When near-interface H interstitial in the m-ZrO₂(001)/a-SiO₂ stack (1.5 Å into the amorphous SiO2 from interface 1, bonded to 1 O at charge +1, bonded to 1 Si at charge -1) is calculated with TASK (remark: one site in one model; a metastable level in HSE06; includes a wider rearrangement of the stack; the H stays a proton, with its electrons on the stack's own atoms; the same calculation in HSE06 missed its lab check), the Fermi level above the monoclinic ZrO₂ VBM at which charge states 0 and -1 have equal formation energy is 2.26 eV.